Ag3Zn2Ga4 [P3m1] was studied in r2SCAN, where its DOS at the Fermi level equals 0.25 per eV per atom.
Within r2SCAN, MgAg8Sn2 [C2/m] is found to have an electron occupation of the 4d subshell per silver atom of 9.9, an Ag 4d-band center vs. EF (occupied states) of -5.12 eV, an electron occupation of the 5s subshell per tin atom of 1.7, a Sn 5s-band center vs. EF (occupied states) of -7.30 eV, an electron occupation of the 5p subshell per tin atom of 3.1 and a Sn 5p-band center vs. EF (occupied states) of -3.45 eV.
BiP3O9 [P21/c] was studied in r2SCAN, where its conduction-band effective mass equals 2.10 m_0.
Ba4Pb2Zn4B14O31 [P1] was studied in r2SCAN, where its closest B–O contact distance equals 1.35 Å, its closest Zn–O contact distance equals 1.92 Å, its closest Pb–O contact distance equals 2.23 Å and its closest Ba–O contact distance equals 2.72 Å.
Mg2P2Se6 [R-3] was studied in r2SCAN+rVV10, where its electron density-of-states effective mass equals 3.0 m_0, its electron effective density of states (Nc) at 300 K equals 1.3e+20 cm^-3, its energy separation to the next conduction band equals 0.13 eV, its hole effective mass equals 0.97 m_0, its mh* (DOS) equals 3.9 m_0 and its Nv at 300 K equals 2e+20 cm^-3.
YAg2BiSe4 [P2/m] was studied in r2SCAN shifted to the HSE06 gap, where its static index of refraction (electronic only) equals 3.43, its ε∞ equals 11.8, its index of refraction at 589 nm equals 4.49, its long-wavelength refractive-index anisotropy equals 0.197, its Δn at 589 nm equals 0.509 and its direct absorption onset at α = 1 μm⁻¹ equals 1.80 eV.
Within r2SCAN+U, Mn5Sn(PO4)6 [P1] is found to have an effective mass mn* for electrons 22° away from [11−1] of 3.7 m_0, an electron effective mass m* along a direction tilted 21° from the reciprocal axis b* of 4.9 m_0 and an electron effective mass at 16° from the c axis of 7.9 m_0.
Within r2SCAN, Pd2AgB [R-3m] is found to have a shear modulus of elasticity of 37.9 GPa, a Young's modulus of 104 GPa, a transverse contraction ratio of 0.37, a density ρ of 9.79 g cm⁻³, a hydrostatic bulk modulus of 129 GPa and an elastic anisotropy index Aᵁ of 1.8.
Ga(NH3)3F3 [P21/c] was studied in r2SCAN+rVV10, where its average Bader charge of Ga equals 2.02 e, its average Bader charge of N equals -1.24 e, its average Bader charge of H equals 0.46 e and its average Bader charge of F equals -0.81 e.
Pt2Ga2Bi [I4/mmm] was studied in r2SCAN, where its orbital-resolved DOS at EF for Pt 5d (eV⁻¹ per Pt atom) equals 0.27, its orbital-resolved DOS at EF for Ga 4s (eV⁻¹ per Ga atom) equals 0.068, its orbital-resolved DOS at EF for Ga 4p (eV⁻¹ per Ga atom) equals 0.24, its orbital-resolved DOS at EF for Bi 6s (eV⁻¹ per Bi atom) equals 0.034 and its orbital-resolved DOS at EF for Bi 6p (eV⁻¹ per Bi atom) equals 0.64.
Within r2SCAN, Ga2(HPO3)3·4H2O [P21] is found to have a b-axis electron effective mass of 0.81 m_0, an electron effective mass at 4° from the a axis of 0.95 m_0 and an electron mass 4° off the ab-plane normal of 5.2 m_0.
KRuAsO6 [P312] was studied in r2SCAN, where its conduction-band effective mass equals 3.00 m_0.
Within r2SCAN, LaZnGa4 [P6/mmm] is found to have an average Bader charge of La of 1.39 e, an average Bader charge of Zn of 0.08 e and an average Bader charge of Ga of -0.37 e.
La2Mg3Ag2 [C2/m] was studied in r2SCAN, where its absorptive part of the interband relative permittivity at 0.5 eV equals 77, its absorptive part of the interband relative permittivity at 0.75 eV equals 59, its absorptive part of the interband relative permittivity at 1 eV equals 43, its absorptive part of the interband relative permittivity at 1.25 eV equals 28, its absorptive part of the interband relative permittivity at 1.5 eV equals 21 and its absorptive part of the interband relative permittivity at 2 eV equals 14.
Sc4FePt3 [P4/mmm] was studied in r2SCAN, where its absorptive part of the interband relative permittivity at 0.5 eV equals 25, its absorptive part of the interband relative permittivity at 0.75 eV equals 16, its absorptive part of the interband relative permittivity at 1 eV equals 21, its absorptive part of the interband relative permittivity at 1.25 eV equals 22, its absorptive part of the interband relative permittivity at 1.5 eV equals 16 and its absorptive part of the interband relative permittivity at 2 eV equals 11.
HfTi5N4 [C2/m] was studied in r2SCAN, where its L* equals 78, its CIELAB a* equals 1, its yellowness (b*) equals 4 and its C* equals 4.
Within r2SCAN+rVV10, Cs2Gd2Bi2S [I4/mmm] is found to have a DOS at the Fermi level of 0.24 per eV per atom.
YNi2Ge [R-3m] was studied in r2SCAN, where its reflectivity (450 nm) equals 44 %, its reflectivity (550 nm) equals 54 %, its reflectivity (633 nm) equals 61 % and its reflectivity (650 nm) equals 61 %.
Al2Te3 [Cc] was studied in r2SCAN+rVV10, where its V/N equals 31.9 Å³/atom.
Hf4Ir3Cu [Pmm2] was studied in r2SCAN, where its DOS at the Fermi level equals 0.54 per eV per atom.
Tl3Bi2TiTe6 [C2/m] was studied in r2SCAN+rVV10 shifted to the HSE06 gap, where its index of refraction at 589 nm for light polarized 27° from the c-axis equals 4.49, its refractive index at 589 nm for light polarized at 45° to a equals 4.86 and its refractive index at 589 nm for light polarized along b equals 5.00.
LaRhIr2Ga4 [R-3m] was studied in r2SCAN, where its absorptive part of the interband relative permittivity at 0.5 eV equals 41, its absorptive part of the interband relative permittivity at 0.75 eV equals 32, its absorptive part of the interband relative permittivity at 1 eV equals 27, its absorptive part of the interband relative permittivity at 1.25 eV equals 30, its absorptive part of the interband relative permittivity at 1.5 eV equals 22 and its absorptive part of the interband relative permittivity at 2 eV equals 16.
La2BiNiO6 [P21/c] was studied in r2SCAN+U, where its unscreened plasma frequency equals 0.45 eV, its vF,rms equals 1.24 ×10⁵ m/s, its ρλ equals 318 ×10⁻¹⁶ Ω m², its ωp,min equals 0.37 eV, its ωp,max equals 0.57 eV and its resistivity × MFP along the best axis equals 217 ×10⁻¹⁶ Ω m².
MgPt7Si2 [I4/mmm] was studied in r2SCAN, where its absorptive part of the interband relative permittivity at 3 eV equals 13 and its absorptive part of the interband relative permittivity at 5 eV equals 6.4.